Formula & Case & Method & Remark & Result \\
\hline
near-interfacial V_O defect with one H atom added, a-HfO$_{2}$ on a-InGaZn$_{4}$O$_{7}$ & 1.8 Å into the a-HfO$_{2}$ from interface 1 & TASK & one site in one model; one charge is only metastable; the passivant doesn't stay bonded at the defect; includes a wider rearrangement of the stack; the same calculation in HSE06 missed its lab check & transition level above valence band of amorphous InGaZn4O7 (+3/+2) 4.60 eV; transition level above valence band of amorphous InGaZn4O7 (+3/+1) 2.55 eV \\
Sn_Zn + H near the interface of amorphous Al$_{2}$O$_{3}$ on amorphous InGaZn$_{4}$O$_{7}$ & 2.3 Å into the a-InGaZn$_{4}$O$_{7}$ from interface 1 & DFT (r2SCAN) & one site in one model; one charge is only metastable; the glass itself may hold the carrier; the same calculation in HSE06 missed its lab check & transition level above valence band of amorphous InGaZn4O7 (+3/+1) 1.71 eV \\